First-principles data

cubic BAs [F-43m], Sc on B's site | r²SCAN with HSE06 band edges (remark: a charge may not be stable) | highest thermodynamically stable charge state: 2 e
Ge dangling bond with mixed back-bonding (two Si, one Ge) near SiO2-covered relaxed Si0.5Ge0.5(001), 0.5 Å into the Si0.5Ge0.5 from interface 2, total charge 0, reaction: Ge-H + H2O → Ge-OH + H2 | r²SCAN+rVV10 + transition-state theory with a kT/h prefactor (remark: one path at one site in one model; not checked against measurements) | lg(kf/s⁻¹), ZPE-corrected, at 125 °C: -12.9 | lg(kf/s⁻¹), ZPE-corrected, at 400 °C: -2.1
bare Al(111) surface, ordered monolayer of the phosphonic acid C4H11O3P (R-PO(OH)2 → RPO3* + H2, R = butyl), 3.63 molecules/nm², 1 per cell | BEEF-vdW on rev-vdW-DF2 geometries (remark: not checked against measurements; a thicker slab binds a little more weakly) | energy of reaction per attached molecule starting from the unfunctionalised substrate and the gas (negative if downhill): -3.30 eV
Al-terminated θ-CuAl2(001)/TiN(001) coincidence interface with Co on the Al site, substituting for Al 1.0 Å from the interface plane, one solute atom per 0.72 nm², matched at 1:4 surface cells, rotated by 0°, TiN strained by 0.3% and 0.3% | r2SCAN (remark: not checked against measurements; an idealized interface, with no sites tried inside the TiN) | E_seg relative to a substitutional site in bulk CuAl2 (negative if bound): -0.77 eV
elementary step NH3* ⟶ NH2* + H* on a Ru(10-15) surface precovered with trimethylenemethane, C(CH2)3, at 2.2 nm⁻², 1.35 nm² cell, tmm: trimethylenemethane | rev-vdW-DF2 (remark: this method missed its lab check on clean surfaces' barriers; the layer rearranges into a lower form than its reference; the layer has a lower arrangement that the search missed; counts from the reactant's rearranged layer; the top may be too high, as its layer is in a higher form than the reactant's; the search may have missed a lower arrangement of the layer) | forward barrier Ea,fwd, referenced to the adsorbed reactant: 0.92 eV
indium zinc oxide (amorphous, 1 In per 2 Zn), Zn atom (bonded to 4 O; 2.34 Å from the defect) at interstitial H (charge +1; as a hydroxyl; nearest metals Zn at 2.3 Å, Zn at 2.4 Å, In at 2.5 Å, Zn at 2.5 Å and Zn at 2.6 Å) | r2SCAN (remark: not checked against measurements; a learned potential made the glass; without the cell's charged background, about 0.2 eV higher per unit of positive charge; with the core hole its sign may differ) | Zn 1s binding energy shift in the initial-state approximation, relative to the Zn mean in the pristine film: -0.11 eV | initial-state Zn 1s core-level shift (CLS) from the same atom's binding energy in the pristine structure: 0.17 eV
anatase TiO2 (I41/amd) with Zr on 3.12% of the Ti sites (9.1×10²⁰ cm⁻³), periodic array of neutral dopants, at the undoped r2SCAN lattice, no spin-orbit coupling | LAK on r²SCAN geometries (remark: not checked against measurements) | free-carrier-to-dopant ratio n_free/N_dop (carriers in host bands): 0.00
Pt [Fm-3m], close-packed B-type step (triangular microfacet) on the (111) surface, obtained from the unreconstructed stepped (331) surface with single-layer steps and 5.6 Å terraces | LDA on rescaled PBEsol geometries (remark: the same calculation in r2SCAN+rVV10 missed its lab check) | step energy per repeat unit along the edge: 451 meV | E_step per unit length: 163.5 meV/Å
w-AlN, Hf_Al-C_N, charge -1, spin 1/2, about Cs symmetry, nucleus: C with 3 Al at 1.90 to 1.91 Å and 1 Hf at 2.05 Å, part of the defect, 2.05 Å from the atom with the most spin | HSE06 (remark: rough, as it's sensitive to the k-mesh) | isotropic HFCC for ¹³C: 6.27 MHz | anisotropic ¹³C HFC A_aniso (A∥ = A_iso + 2A_aniso): 1.01 MHz
zinc blende Si0.5Ge0.5, Cu_i center, chemically ordered alloy, total spin moment of 0 μ_B in the +1 charge state and 1 μ_B in the 0 charge state | HSE06 (remark: such energies were too low in their lab check) | vertical emission energy for radiative capture of an electron by the defect in charge state +1: 0.17 eV | vertical electron photoionization energy of the defect in charge state 0: 0.20 eV | vertical emission energy for recombination of a valence band hole with the defect in charge state 0: 0.90 eV | vertical hole photoionization energy of the defect in charge state +1: 0.92 eV
gas-phase dissociative ionization e⁻ + CrCp(CO)(NO) → Cr(CO)(NO) + Cp⁺ + 2 e⁻ | r²SCAN-D4//ωB97X-D3(BJ) (remark: not checked against measurements) | thermochemical reaction threshold ΔE(0 K): 12.03 eV
NbAl3 [I4/mmm], Ta migration by the vacancy mechanism, on Al's site, paired with a vacancy of Al | optB86b-vdW on r²SCAN geometries (remark: not checked against measurements) | binding energy of the solute–vacancy pair (positive values mean binding): 0.40 eV
amorphous In-Ga-Zn-O (In:Ga:Zn = 1:2:1), O atom (bonded to 1 In and 3 Zn; 3.23 Å from the defect) at an O vacancy holding one H (charge +1; as H on metal; the missing O was bonded to 2 In, 1 Ga and 1 Zn; nearest metals Zn at 2.0 Å, In at 2.2 Å, In at 2.3 Å, Ga at 2.5 Å and In at 3.3 Å) | r2SCAN (remark: such values missed their lab check; a learned potential made the glass; the sign means little, as η is near 1) | ¹⁷O C_Q: -2.25 MHz | quadrupolar asymmetry: 0.91
MoCl5 adsorbed on bare Ti(0001), coverage 0.84 per nm², intact | r²SCAN+rVV10 (remark: the slab's magnetism is unchecked; the slab's magnetism is probably much exaggerated; at best metastable, as a reacted form is lower in r2SCAN+rVV10) | length of the shortest adsorbate-to-surface Mo-Ti bond: 2.55 Å | length of the shortest adsorbate-to-surface Cl-Ti bond: 2.48 Å | largest change in Mo–Cl bond distance upon adsorption: 0.253 Å
α-AlF3(01-12), five-coordinated site, reaction Al* + 3 F* + 2 H2O(g) → Al vacancy + AlF(OH)2(g) + 2 HF(g) at a top Al atom (originally bonded to 5 F), simulation cell with a 1.92 nm² cross-section parallel to the surface | HSE06-D3(BJ)//r²SCAN+rVV10 (remark: r2SCAN+rVV10 missed its lab check on which materials etch) | overall reaction energy per atom removed: 6.12 eV
solute Mo at the coherent Ir(111)/Ru(0001) heterointerface, most stable site, 1 solute atom per 0.77 nm² of interface area, commensurate at 1:1 surface cells, rotation 0°, ε(Ru) = 0.5% and 0.5% | r2SCAN (remark: an idealized interface, with no sites tried inside the Ru) | shortest Mo–Ir interatomic distance involving the solute: 2.69 Å | q_Bader of the Mo solute: 1.21 e | molybdenum solute atomic volume from Voronoi analysis: 14.0 Å³